Calculated properties

Q: What does r2SCAN give for AlAsO4 (P21/c)?
A: The shear modulus is 66 GPa and the modulus of elasticity is 166 GPa.

Task: estimate the r2SCAN result for Zn2MgRb2Si2H10(10-1) surface (#2).
Answer: ionization potential (IP) 4.16 eV

Task: estimate the learned potential, on a structure that it relaxed and DFT didn't result for the (0001) surface of Ir28Zn28B (P3) (slab: large).
Answer: MLIP adsorption energy of Cl (MLIP-relaxed structure, no DFT relaxation) -1.52 eV, ML-potential ΔE_ads(OH) on the ML-relaxed, not DFT-relaxed, structure -1.59 eV and Cl adsorption energy minus OH adsorption energy from a machine-learned potential (geometry optimised with that potential, not DFT) 0.06 eV

Q: What does r2SCAN give for Zr3N2Se2 (#166)?
A: The ΔHf is -1.65 eV/atom.

Task: estimate the r2SCAN result for MoTl2O6 (#142).
Answer: ΔHf -1.31 eV/atom

Task: estimate the r2SCAN with independent particles and HSE06's gap, where absorption reaches 1 per μm result for Cd3Ba2O5 (#12) (gap: HSE06, wavelength: 589, thickness: 500) (remark: by direct transitions alone, 0.68 eV above the indirect gap).
Answer: optical absorption edge taken at α = 1 μm⁻¹ 2.49 eV

Q: What does r2SCAN give for the (150) surface of Ni2As (Cmc21) (no spin)?
A: The surface formation energy is 1.18 J m⁻².

Task: estimate the HSE06 result for Sr6MgHfB6O18 (#148).
Answer: calculated energy band gap 6.80 eV

Task: estimate the r2SCAN result for La3Si2 (#127).
Answer: ΔHf -0.70 eV/atom

Q: What does r2SCAN give for Ta3W12MoN24 (Cm)?
A: The E_surf for the lowest-energy termination of the most easily formed face in the N-rich limit is 2.44 J m⁻² and the WF of the most easily formed facet in its most stable termination at the nitrogen-rich chemical potential limit is 4.75 eV.

Task: estimate the r2SCAN+rVV10 result for PdCs2Te2(130) surface (#71).
Answer: surface formation energy 0.42 J m⁻²

Q: What does r2SCAN give for W2TiB4(112) surface (#71)?
A: The vacuum work function is 4.61 eV.

Task: estimate the r2SCAN+rVV10 result for AlGaCuLiS4 (#17).
Answer: density 3.26 g/cm^3, ΔE vs. competing phases 10 meV atom⁻¹ and cohesive energy 4.19 eV/atom

Task: estimate the r2SCAN result for Co2Cr3O12 (Pbcn).
Answer: volume 12.9 A^3/atom

Task: estimate the HSE06 result for AlGa3N4 (#31).
Answer: volume 11.1 A^3/atom

Q: What does r2SCAN+rVV10 give for Bi3GaZn2K2 (#63)?
A: The net magnetic moment μ is 0.00 μ_B/atom.

Task: estimate the r2SCAN result for V2Cr2Tl3KCl10F2(110) surface (#1) (remark: perhaps lowered by a distortion).
Answer: surface formation energy 0.38 J m⁻²

Q: What does r2SCAN give for Sn3ZnZr5 (#193)?
A: The K0 is 115 GPa.

Task: estimate the r2SCAN result for Nb6Si2O11 (#166).
Answer: volume 13.3 A^3/atom

Task: estimate the r2SCAN+rVV10 result for Ir3Sr2O8 (#213).
Answer: shear modulus 44 GPa and modulus of elasticity 115 GPa

Q: What does HSE06 give for Ca11KSb6 (#139)?
A: The calculated energy band gap is 0.27 eV.

Q: What does r2SCAN+rVV10 give for Hg2Zn2Se3S (Pc)?
A: The net magnetic moment μ is 0.00 μ_B/atom.

Task: estimate the r2SCAN result for rock-salt AmTe.
Answer: ΔHf -1.72 eV/atom

Task: estimate the r2SCAN0 result for Zr3BiCa23RbO32 (#42).
Answer: net magnetic moment μ 0.00 μ_B/atom

Q: What does r2SCAN give for YB3F12 (#161)?
A: The ΔHf is -3.39 eV/atom.

Task: estimate the r2SCAN result for Co3Si(010) surface (#65).
Answer: vacuum work function 4.72 eV

Task: estimate the r2SCAN result for GaPd3Sc2 (#164).
Answer: net magnetic moment μ 0.00 μ_B/atom

Task: estimate the r2SCAN+rVV10 result for KGe3P3 (#62).
Answer: K0 21 GPa

Task: estimate the r2SCAN result for BaY3Pt4 (Pmn21).
Answer: ΔHf -1.21 eV/atom

Task: estimate the HSE06 result for Al2GaInTe6 (#4).
Answer: calculated smallest direct gap 2.27 eV, calculated Eg (with SOC) 1.92 eV, density 4.42 g/cm^3 and ΔE vs. competing phases 6 meV atom⁻¹

Q: What does r2SCAN+rVV10 give for Mg9Zn2O11HF(0001) surface (#166) (against: CdTe)?
A: The semilocal IP is 7.26 eV and the EA (semi-local DFT) is 4.08 eV.

Task: estimate the r2SCAN result for RhNiY2As2 (#59).
Answer: volume 19.0 A^3/atom